{"compound": "monoclinic P21/c ZrO2 doped with 9.38% Ge on the cation sites", "system": "stress-free, one quasi-random Zr29Ge3O64 cell", "method": "r2SCAN+rVV10", "remark": "not checked against measurements; the monoclinic phase is strongly distorted", "⟨ε∞⟩": 4.80}
{"compound": "polar Pca2₁ phase of HfO2 with 18.8 cat.% Ce", "system": "stress-free, one quasi-random Hf26Ce6O64 cell", "method": "hybrid DFT (HSE06)", "remark": "not checked against measurements", "⟨ε∞⟩": 4.64}
{"compound": "tetragonal P42/nmc Hf0.5Zr0.5O2", "system": "clamped to the polar phase's (101) plane at +2% biaxial strain, in its own lowest orientation, one quasi-random Hf16Zr16O64 cell", "method": "DFT (r2SCAN)", "remark": "not checked against measurements; the tetragonal cell is distorted, and is tetragonal only on average", "⟨ε∞⟩": 4.86}
{"compound": "Ba-doped m-Hf0.5Zr0.5O2 (P21/c), 3.12 cat% Ba, with 1.56% compensating O vacancies", "system": "stress-free, one quasi-random Zr16Hf15BaO63 cell", "method": "r2SCAN+rVV10", "remark": "not checked against measurements", "⟨ε∞⟩": 4.73}
{"compound": "Hf0.5Zr0.5O2 in the tetragonal P42/nmc structure with Mg replacing 9.38% of the cations, charge-balanced by vacancies on 4.69% of the O sites", "system": "stress-free, one quasi-random Zr15Hf14Mg3O61 cell", "method": "DFT (LDA)", "remark": "not checked against measurements", "⟨ε∞⟩": 5.15}
{"compound": "Ca-doped m-HfO2 (P21/c), 9.38 cat% Ca, with 4.69% compensating O vacancies", "system": "stress-free, one quasi-random Hf29Ca3O61 cell", "method": "r2SCAN+rVV10", "remark": "not checked against measurements", "⟨ε∞⟩": 4.39}
{"compound": "monoclinic (P21/c) ZrO2 with Al on 6.25% of the cation sites, Y on 6.25% of the cation sites and compensating vacancies on 3.12% of the O sites", "system": "stress-free, one quasi-random Zr28Al2Y2O62 cell", "method": "r2SCAN+rVV10", "remark": "not checked against measurements", "⟨ε∞⟩": 4.67}
{"compound": "ZrO2 in the tetragonal P42/nmc structure with Lu replacing 6.25% of the cations, charge-balanced by vacancies on 1.56% of the O sites", "system": "stress-free, one quasi-random Zr30Lu2O63 cell", "method": "r2SCAN+rVV10", "remark": "not checked against measurements", "⟨ε∞⟩": 5.04}
{"compound": "Hf0.5Zr0.5O2:Ba (Pca2₁, 6.25% cation-site substitution, 3.12% of O sites vacant for charge balance)", "system": "stress-free, one quasi-random Hf15Zr15Ba2O62 cell", "method": "DFT (r2SCAN)", "remark": "not checked against measurements", "⟨ε∞⟩": 4.80}
{"compound": "ZrO2 in the tetragonal P42/nmc structure with Zn replacing 6.25% of the cations, charge-balanced by vacancies on 3.12% of the O sites", "system": "stress-free, one quasi-random Zr30Zn2O62 cell", "method": "DFT (LDA)", "remark": "not checked against measurements", "⟨ε∞⟩": 5.47}
{"compound": "P42/nmc tetragonal Hf0.5Zr0.5O2:(Ta,N), Ta on 3.12% of cation sites, N on 1.56% of anion sites", "system": "stress-free, one quasi-random Zr16Hf15TaO63N cell", "method": "r2SCAN+rVV10", "remark": "not checked against measurements", "⟨ε∞⟩": 5.01}
{"compound": "P42/nmc tetragonal HfO2:(Y,F), Y on 6.25% of cation sites, F on 3.12% of anion sites", "system": "stress-free, one quasi-random Hf30Y2O62F2 cell", "method": "DFT-PBEsol", "remark": "not checked against measurements; the tetragonal cell is distorted, and is tetragonal only on average; the cell is held, and may deform if free", "⟨ε∞⟩": 5.02}
{"compound": "monoclinic (P21/c) ZrO2 with B on 12.5% of the cation sites and compensating vacancies on 3.12% of the O sites", "system": "stress-free, one quasi-random Zr28B4O62 cell", "method": "DFT-PBEsol", "remark": "not checked against measurements", "⟨ε∞⟩": 4.92}
{"compound": "tetragonal (P42/nmc) HfO2 with Ca on 3.12% of the cation sites and compensating vacancies on 1.56% of the O sites", "system": "clamped to the polar phase's (111) plane at -2% biaxial strain, in its own lowest orientation, one quasi-random Hf31CaO63 cell", "method": "DFT (r2SCAN)", "remark": "not checked against measurements; the tetragonal cell is distorted, and is tetragonal only on average", "⟨ε∞⟩": 4.54}
{"compound": "cation–anion codoped Pca2₁ ZrO2 (Nb on 12.5% of cation sites, N on 6.25% of anion sites)", "system": "stress-free, one quasi-random Zr28Nb4O60N4 cell", "method": "DFT-PBEsol", "remark": "not checked against measurements", "⟨ε∞⟩": 6.02}
{"compound": "Hf0.5Zr0.5O2:Ho (Pca2₁, 6.25% cation-site substitution, 1.56% of O sites vacant for charge balance)", "system": "stress-free, one quasi-random Hf15Zr15Ho2O63 cell", "method": "DFT (LDA)", "remark": "not checked against measurements", "⟨ε∞⟩": 5.25}